the gas-phase dissociative electron attachment e⁻ + GaH3(OH2) → GaH2(OH2)⁻ (as loosely held pieces) + H
functional: ωB97M-V//ωB97X-D3(BJ)
remark: not checked against measurements
reaction threshold energy from thermochemistry at 0 K: 2.17 eV

the gas-phase ion-pair formation e⁻ + BMe(NH3) → B(NH3)⁺ + CH3⁻ + e⁻
functional: r2SCAN-D4//ωB97X-D3(BJ)
remark: not checked against measurements
reaction threshold energy from thermochemistry at 0 K: 9.79 eV

gas-phase ion-pair formation e⁻ + MgCp(SH) → Mg(SH)⁺ + Cp⁻ + e⁻
functional: CCSD(T)//ωB97X-D3(BJ)
remark: not checked against measurements
reaction threshold energy from thermochemistry at 0 K: 9.12 eV

dissociative ionization of gas-phase LuI$_2$ by electron impact to give LuI⁺ + I + 2e⁻
functional: CCSD(T)//ωB97X-D3(BJ)
remark: not checked against measurements
reaction threshold energy from thermochemistry at 0 K: 9.98 eV

the gas-phase ion-pair formation e⁻ + iPr-fmd → CH3CHNCHNCH(CH3)2⁺ + CH3⁻ + e⁻, parent molecule: the neutral radical of the N,N'-diisopropylformamidinato ligand
functional: r2SCAN-D4//ωB97X-D3(BJ)
remark: not checked against measurements
reaction threshold energy from thermochemistry at 0 K: 9.32 eV

the gas-phase dissociative electron attachment e⁻ + WCl6 → WCl5⁻ + Cl
functional: r2SCAN-D4//ωB97X-D3(BJ)
remark: not checked against measurements
reaction threshold energy from thermochemistry at 0 K: -0.67 eV

the gas-phase dissociative electron attachment e⁻ + MoOClI → MoClI + O⁻
functional: r2SCAN-D4//ωB97X-D3(BJ)
remark: not checked against measurements
reaction threshold energy from thermochemistry at 0 K: 5.24 eV

gas-phase dissociative electron attachment e⁻ + AlMe2(GeH3) → AlMe2 + GeH3⁻
functional: CCSD(T)//ωB97X-D3(BJ)
remark: not checked against measurements
reaction threshold energy from thermochemistry at 0 K: 1.42 eV